Computed values

Q: What does DFT (r2SCAN) give for MoW in Cmmm, no. 65?
A: The highest phonon energy ħω_max is 33 meV.

Task: estimate the DFT (r2SCAN) result for Zr3Cu4Ge2 in P-62m.
Answer: highest phonon energy ħω_max 33 meV

Q: What does DFT (r2SCAN) give for Ga₁₂RhSc₄ in Im3̄m, no. 229?
A: The highest phonon energy ħω_max is 32 meV.

Q: What does DFT (r2SCAN) give for Zr₂HfC₃ in P3̄m1, no. 164?
A: The highest phonon energy ħω_max is 85 meV.

Task: estimate the DFT (r2SCAN) result for AgMgCa in Pnma, no. 62.
Answer: highest phonon energy ħω_max 28 meV

Q: What does PBEsol+SOC give for WSi in P4/nmm?
A: The highest phonon energy ħω_max is 52 meV.

Task: estimate the DFT (r2SCAN) result for CoLaGe₃ in I4mm, no. 107.
Answer: highest phonon energy ħω_max 35 meV

Q: What does PBEsol+SOC give for Hf₃N in P6₃22, no. 182?
A: The highest phonon energy ħω_max is 68 meV.